DFT results

[HSE06] PtH14C10O4 [P-1, triclinic]: computed energy band gap = 3.5 eV
[r²SCAN+rVV10] Bi3B5O12 [Pnma, orthorhombic]: bulk elastic modulus = 76 GPa
[r²SCAN] TlEuMnS3 [P2_1/m, monoclinic]: electric field gradient Vzz at Mn = 0.74 ×10²¹ V/m², electric field gradient asymmetry η at the manganese nucleus = 0.08, modulus of the manganese nuclear quadrupole coupling e²Qq/h = 5.89 MHz, highest ν_NQR(Mn) = 1.77 MHz
[r²SCAN+rVV10] Cs2OsCl5F [I4mm, tetragonal]: electron band mass = 36.00 m_e
[r²SCAN] MgCoNiAl [F-43m, cubic]: number of 3d electrons per cobalt atom in filled states = 8.1, barycentre of the filled part of the Co 3d band referenced to the Fermi energy = -1.70 eV, number of 3d electrons per nickel atom in filled states = 9.0, barycentre of the filled part of the Ni 3d band referenced to the Fermi energy = -1.92 eV, number of 3p electrons per aluminum atom in filled states = 2.9, barycentre of the filled part of the Al 3p band referenced to the Fermi energy = -3.31 eV
[r²SCAN+rVV10] ordered Cs0.5Rb0.375K0.125Br [R-3m, rhombohedral]: electron density-of-states effective mass = 0.38 m_e, effective density of states in the conduction band at 300 K = 5.9e+18 cm⁻³, ΔE to next CB = 0.60 eV, hole effective mass mh* = 3.6 m_e, density of states effective mass of holes = 7.4 m_e, effective density of states for holes at T = 300 K = 5.1e+20 cm⁻³
[r²SCAN+rVV10] NaTl2USe4 [P2/m, monoclinic]: electron band mass = 4.60 m_e
[r²SCAN] PrPd2Ga [Pnma, orthorhombic]: shear modulus = 33.8 GPa, Young's modulus (Y) = 91.6 GPa, Poisson coefficient = 0.36, volumetric mass density = 9.05 g/cm3, bulk modulus (K) = 106 GPa, universal elastic anisotropy index = 0.40
[r²SCAN] Pt5Cu2Sn [Pbam, orthorhombic], 119Sn nuclear gamma resonance (NGR) spectrum: isomeric shift of Sn referred to CaSnO3 or SnO2 = 1.24 mm/s, Mössbauer quadrupole splitting of tin = 0.75 mm/s, electric field gradient Vzz at Sn = -8.68 ×10²¹ V/m², electric field gradient asymmetry η at the tin nucleus = 0.49
[r²SCAN] TlYBeF6 [P21/m]: NN Be–F separation = 1.53 angstrom, NN Y–F separation = 2.24 angstrom, NN Tl–F separation = 2.81 angstrom
[r²SCAN] Pd3BiP [Imma, orthorhombic]: volume per atom = 19 Å^3/atom
[r²SCAN+U] SrAcCrO4 [I4mm, tetragonal]: energy above the convex hull = 0.0 meV per atom, volumetric mass density = 7.37 g/cm3, formation energy E_f calculated with spin–orbit coupling (SOC) = -3.156 eV atom⁻¹
[r²SCAN+rVV10] C28H32N2Si2 [P-1, triclinic]: effective mass of holes in a direction inclined at 23° to [1−10] = 1.5 m_e, effective mass of holes in a direction inclined at 4° to [110] = 7.6 m_e
[r²SCAN] Ca2Rh5SiB2 [P4/mbm]: Fermi-level density of states = 0.22 per eV per atom
[r²SCAN] Y2Rh6C [Fm-3m, cubic]: volume per atom = 15 Å^3/atom
[r²SCAN+U] K2LaPu3O12 [C2/m]: spin contribution to the total magnetic moment with SOC = 2.82 μB per formula unit